{"compound": "Sn at the Σ5 symmetric tilt grain boundary with [001] tilt axis and (310) GB plane in bcc Mo", "system": "one solute atom per 0.78 nm²", "method": "PBEsol", "remark": "the same calculation in r2SCAN missed its lab check", "segregation energy from a substitutional site in bulk Mo (negative if bound) (most stable site) [eV]": -0.65}